PBEsol on rescaled r2SCAN geometries gives F in an interstitial position in Re (rhenium) in P63/mmc (most stable site, F next to 4 Re, F taken from F2 gas) (remark: not checked against measurements) a solution energy E_sol excluding zero-point energy of 2.22 eV and an E_sol incl. r2SCAN ZPE of 2.29 eV.

PBEsol on r2SCAN geometries gives Mo on Ti's site in Ti3SiC2 in P63/mmc (the lowest of the inequivalent sites) (remark: not checked against measurements) a heat of solution of molybdenum (references: bulk Mo and bulk Ti) of 1.01 eV.

DD-PBE0 on r2SCAN geometries predicts that an extra Y atom in hydrogenated amorphous silicon carbonitride (SiCN:H) with 21% H (charge +2, Fermi level at mid-gap, mean over cells' lowest sites) (remark: not checked against measurements; the glass is a bond-switching model; the guest binds to a flaw of the glass in some cells; the glass settled further in some cells; charge or spin leaves the guest in some cells) has a solution energy relative to a free Y atom of -5.22 eV.

r2SCAN+rVV10 gives one He atom in MgSiO3 in the amorphous state (at one cell's lowest site, centred 2.52 Å from the nearest atom of the undisturbed glass, closest contact He to Mg 2.49 Å) (remark: not checked against measurements; a learned potential made the glass; bonds of the glass change) an insertion energy (from the gas phase, negative when bound) of -0.03 eV and a zero-point energy correction to the solution energy of 0.03 eV.

RPBE on r2SCAN geometries gives Os incorporated on the Si sublattice in RhSi (rhodium monosilicide) in Pnma (rich limits set by the pure elements or spontaneous vacancies, ignoring other compounds) (remark: not checked against measurements) a solution energy of Os under Rh-rich conditions, relative to bulk Os of 2.60 eV and a solution energy of Os under Si-rich conditions, relative to bulk Os of 4.19 eV.

RPBE on r2SCAN geometries predicts that La incorporated on the Mo sublattice in Mo2C (molybdenum hemicarbide) in Pbcn (remark: not checked against measurements) has a heat of solution of lanthanum (references: bulk La and bulk Mo) of 3.15 eV.

r2SCAN+rVV10 gives one Ar atom in amorphous MgAl2O4 (at one cell's lowest site, centred 2.42 Å from the nearest atom of the undisturbed glass, closest contact Ar to O 2.67 Å) (remark: not checked against measurements; a learned potential made the glass; bonds of the glass change) an insertion energy (from the gas phase, negative when bound) of 1.39 eV and a zero-point energy correction to the solution energy of 0.03 eV.

r2SCAN+rVV10 on rescaled r2SCAN geometries gives Ar trapped at a vacancy of N in Ta2N (tantalum heminitride) in P-31m (the lowest of the inequivalent N sites, Ar next to 4 Ta and 2 N, host Ta displaced off the lattice sites, including the vacancy's formation, Ar taken from Ar gas, removed N referred to the pure element) (remark: not checked against measurements) a solution energy E_sol excluding zero-point energy of 13.97 eV and an E_sol incl. r2SCAN ZPE of 14.02 eV.

DFT (r2SCAN) predicts that an In atom dissolved interstitially in amorphous HfO2 (charge +3, Fermi level at mid-gap, mean over cells' lowest sites) (remark: not checked against measurements; a learned potential made the glass; the glass settled further in some cells) has an insertion energy relative to bulk In of 0.54 eV and a solution energy relative to a free In atom of -1.85 eV.

r2SCAN+rVV10 on rescaled r2SCAN geometries gives P in an interstitial position in TaSi2 (tantalum disilicide) in P6222 (most stable site, P next to 4 Si and 4 Ta, P taken from PH3 with release of H2) (remark: not checked against measurements) a solution energy E_sol excluding zero-point energy of 3.97 eV and an E_sol incl. r2SCAN ZPE of 3.80 eV.

DD-PBE0 on r2SCAN geometries predicts that an Ir atom dissolved interstitially in amorphous Ta3N5 (charge -1, Fermi level at mid-gap, mean over cells' lowest sites) (remark: not checked against measurements; a learned potential made the glass; charge or spin leaves the guest in some cells) has a solution energy relative to a free Ir atom of -5.58 eV.

PBEsol on r2SCAN geometries predicts that Ni on Si's site in TiSi in Pnma (rich limits set by the pure elements or spontaneous vacancies, ignoring other compounds) (remark: not checked against measurements) has a solution energy of Ni under Ti-rich conditions, relative to bulk Ni of -0.73 eV and a solution energy of Ni under Si-rich conditions, relative to bulk Ni of 0.98 eV.

PBEsol on r2SCAN geometries predicts that Hf on Nb's site in Nb2N in P-31m (remark: not checked against measurements) has a heat of solution of hafnium (references: bulk Hf and bulk Nb) of -0.57 eV.

DFT (r2SCAN) gives an Ir atom dissolved interstitially in amorphous Nb2O5 (charge +2, Fermi level at mid-gap, mean over cells' lowest sites) (remark: not checked against measurements; a learned potential made the glass; charge or spin leaves the guest in some cells; the glass settled further in some cells) an insertion energy relative to bulk Ir of 1.67 eV and a solution energy relative to a free Ir atom of -5.43 eV.

PBEsol on r2SCAN geometries gives Mg in an interstitial position in ZrB2 (zirconium boride) in P6/mmm (remark: not checked against measurements; may not be converged with the cell's size; it pushes an atom of B off its site) a heat of solution of Mg from bulk magnesium of 10.30 eV.

optB86b-vdW on r2SCAN geometries gives Ru incorporated on the Ta sublattice in Ta4N5 in I4/m (remark: not checked against measurements) a heat of solution of ruthenium (references: bulk Ru and bulk Ta) of 3.93 eV.

r2SCAN+rVV10 predicts that one NH3 molecule in amorphous GeO2 (at one cell's lowest site, centred 2.35 Å from the nearest atom of the undisturbed glass, closest contact N to Ge 2.09 Å) (remark: not checked against measurements; a learned potential made the glass) has an insertion energy (from the gas phase, negative when bound) of -1.22 eV and a zero-point energy correction to the solution energy of 0.15 eV.

DFT (r2SCAN) gives F in an interstitial position in NbN (niobium(III) nitride) in P-6m2 (most stable site, F next to 3 Nb and 6 N, F taken from HF with release of H2) (remark: not checked against measurements) a solution energy E_sol excluding zero-point energy of 3.24 eV and a heat of solution with zero-point correction of 3.24 eV.

RPBE on r2SCAN geometries predicts that Au on Ir's site in IrO2 in P42/mnm (remark: not checked against measurements) has a heat of solution of gold (references: bulk Au and bulk Ir) of 3.21 eV.

PBEsol on rescaled r2SCAN geometries predicts that He trapped at a vacancy of Mo in Mo3Si (trimolybdenum silicide) in Pm-3n (He next to 2 Mo and 4 Si, including the vacancy's formation, He taken from He gas, removed Mo referred to the pure element) (remark: not checked against measurements) has a solution energy E_sol excluding zero-point energy of 3.67 eV and an E_sol incl. r2SCAN ZPE of 3.76 eV.

PBEsol on r2SCAN geometries predicts that Be incorporated on the Ti sublattice in TiB2 (titanium diboride) in P6/mmm (rich limits set by the pure elements or spontaneous vacancies, ignoring other compounds) (remark: not checked against measurements; may not be converged with the cell's size) has a solution energy of Be under Ti-rich conditions, relative to bulk Be of 4.43 eV and a solution energy of Be under B-rich conditions, relative to bulk Be of 1.04 eV.

RPBE on rescaled r2SCAN geometries predicts that N trapped at a vacancy of C in Ta2AlC in P63/mmc (N next to 6 Ta, including the vacancy's formation, N taken from NH3 with release of H2, removed C referred to the pure element) (remark: not checked against measurements) has a solution energy E_sol excluding zero-point energy of 0.93 eV and an E_sol incl. r2SCAN ZPE of 0.53 eV.

DFT (r2SCAN) predicts that an extra Ir atom in amorphous HfAl2O5 (charge +1, Fermi level at mid-gap, mean over cells' lowest sites) (remark: not checked against measurements; a learned potential made the glass; the glass settled further in some cells) has an insertion energy relative to bulk Ir of 2.67 eV and a solution energy relative to a free Ir atom of -4.44 eV.

optB86b-vdW on r2SCAN geometries gives Cd in an interstitial position in ZrC (zirconium(IV) carbide) in Fm-3m (remark: not checked against measurements; it pushes an atom of C off its site) a heat of solution of Cd from bulk cadmium of 7.82 eV.